First-principles data

orthorhombic MgZnGeO4 in Imma by HSE06 (remark: doubtful: it includes the strain energy of another functional's geometry) → energy of mixing from Mg2GeO4 and Zn2GeO4 in the Fd-3m structure -3.311 meV/atom